First-principles data

InBr (indium monobromide) [No. 63] was studied in r2SCAN meta-GGA (remark: without LO-TO splitting), where its highest phonon wavenumber at q = 0 (without LO–TO splitting) equals 96 1/cm.

AgNi2VS4 [No. 111] (under uniaxial strain of +1.2% in the [110] direction) was studied in DFT (PBEsol) (remark: without LO-TO splitting), where its highest phonon wavenumber at q = 0 (without LO–TO splitting) equals 446 1/cm.